Sn3Bi6Te11Se (Cm)
functional: r2SCAN+rVV10
effective mass of electrons: 0.15 m0

rock-salt BaO (Fm-3m)
functional: N12
compression modulus: 75 GPa
measured: bulk modulus 70.7 GPa (298 K, adiabatic)

GaSe2 (P1, triclinic)
functional: r2SCAN
Hill shear modulus: 16.00 GPa
VRH Young's modulus: 38.82 GPa
ν_H: 0.213
longitudinal wave speed c_L in a polycrystal: 3.008 km/s
transverse elastic wave velocity in the polycrystal: 1.816 km/s

ordered NbSe0.5S0.5 (Cm, monoclinic), (001)-plane biaxial strain: -1%
functional: PBEsol
average volume per atom: 16.1 Å^3/atom

UAl3 (Pm-3m), +2.25% uniaxial strain along [001]
functional: HSEsol
remark: not the ground state
DOS near E_F (about ±0.2 eV): 0.373 states/eV per atom
spin polarization around the Fermi energy: 28.17 %
maximum local spin moment: 2.142 Bohr magnetons
E(ε) − E(0): 7.623 meV per atom
uniaxial tensile stress (negative in compression): 3.705 GPa

Sc3IrZn2 (I4/mmm, tetragonal), (001)-plane biaxial strain: +2%
functional: PET-OMat-S (machine-learned potential)
average volume per atom: 18.3 Å^3/atom

CrP2Se6 (R3, rhombohedral), (0001)-plane biaxial strain: -1.5%
functional: r2SCAN+rVV10
unit-cell edge length a: 6.065 angstrom
length of lattice vector c: 20.09 angstrom
ρ_calc: 4.574 g/cm^3
avg. NN distance r_NN: 2.228 angstrom
d_min(P–first shell): 2.188 angstrom
maximum first-shell bond length around phosphorus: 2.195 angstrom

LaCr2SiGeC (P4mm, tetragonal)
functional: r2SCAN
unit-cell edge length a: 4.038 angstrom
length of lattice vector c: 5.661 angstrom
ρ_calc: 6.398 g/cm^3
avg. NN distance r_NN: 2.322 angstrom

Cd2Sn2SiO8 (C2/m, monoclinic), pressure: 10 GPa
functional: r2SCAN
unit-cell edge length a: 13.15 angstrom
lattice constant b: 3.078 angstrom
length of lattice vector c: 9.410 angstrom
ρ_calc: 6.770 g/cm^3
avg. NN distance r_NN: 1.913 angstrom
d_min(Sn–first shell): 1.935 angstrom

CaNiOS (Cmc2_1, orthorhombic)
functional: r2SCAN
formation energy per atom: -1.68 eV atom⁻¹

Cu5Sn4 (I4/mmm)
functional: PBEsol
formation energy per atom: 0.10 eV atom⁻¹

C14H16Cu2N8S4 (P-1, triclinic), pressure: 2 GPa
functional: MN15
maximum local spin moment: 0.496 Bohr magnetons

UFe2Si2 (I4/mmm), +1.5% biaxial strain in the (001) plane
functional: PBEsol+SOC
DOS near E_F (about ±0.2 eV): 1.084 states/eV per atom
maximum local spin moment: 0.258 Bohr magnetons
maximum absolute site-resolved orbital moment m_orb: 0.315 Bohr magnetons

CoMo11 (Immm, orthorhombic)
functional: PBEsol
average volume per atom: 15.0 Å^3/atom

Al4CO4 (Cmc21), +2% biaxial strain in the (001) plane
functional: PBEsol
effective mass of electrons: 0.37 m0

ordered BeSn0.5Ge0.5P0.5As1.5 (P1, triclinic), pressure: 1 GPa
functional: r2SCAN
average volume per atom: 20.2 Å^3/atom

CuBiS2 (R-3m)
functional: r2SCAN
computed direct gap E_g,dir: 1.225 eV
measured: CuBiS2 (Pnma): band gap 1.65 eV (approximate value)

C15 TaCo2 (Fd-3m, cubic)
functional: r2SCAN
ρ_calc: 12.88 g/cm^3
avg. NN distance r_NN: 2.526 angstrom
unit-cell edge length a: 6.756 angstrom
mean bond length between the Ta site and its 16 nearest neighbours: 2.832 angstrom
measured: a = 6.72 Å (β, C15 Cu2Mg type, high-temperature phase); TaCo2 (α, MgZn2 type, P63/mmc): density 12.73 g/cm³ (X-ray density, X-ray diffraction)

Ta5V4Co (P4/mmm, tetragonal)
functional: PET-OMat-S (machine-learned potential)
compression modulus: 181 GPa

Au2CdSiS4 (Pmn2_1, orthorhombic)
functional: PBEsol
remark: doubtful
orientationally averaged effective hole mass (harmonic average): 0.663 m0

MgBi2O6 (C2/m)
functional: r2SCAN
mean bond length between the Bi site and its 5 nearest neighbours: 2.087 angstrom

TaNbN2 (P3m1)
functional: PET-MAD-S 1.6 (machine-learned potential)
formation energy per atom: -0.93 eV atom⁻¹

Zr6SiSb2 (P-62m)
functional: HSE06
lowest ω_opt(Γ) (< 0 if imaginary): 103.8 cm-1

Pd2In3Bi (Fmm2)
functional: PET-OMat-S (machine-learned potential)
lowest ω_opt(Γ) (< 0 if imaginary): 54.58 cm-1